According to hybrid DFT (HSE06), a Re-for-Cu substitution in PtCu3 (space group No. 221) (1 in 24) has a substitution energy of 1.7 eV.
At the TM level, PdAuIn2 (space group P4/mmm) (remark: doubtful) shows a density of states within about 0.4 eV of the Fermi level of 0.271 states/eV per atom.
At the PBEsol+DMFT level, Nb4CrFeB4 (space group No. 83) shows a largest lasting moment of a d shell in the paramagnet of 1.475 μB and a largest instantaneous moment of a d shell of 2.114 μB.
According to vdW-DF, pyroxene-type FeGeO3 has a net magnetic moment of 0.8 μB/atom.